DFT results

Within r2SCAN on HSE06 geometries, magnesium incorporated on the aluminum sublattice paired with an aluminum monovacancy in w-AlN (charge 0, spin 1, about Cs symmetry, nucleus: N with 2 Al at 1.85 Å and 1 Mg at 2.02 Å, 3.5 Å from the atom with the most spin) (remark: the ground state is unsure; may be spin-contaminated) is found to have an e²Qq/h (¹⁴N) of 6.66 MHz and a Voronoi spin population of the atom of -0.768 electrons.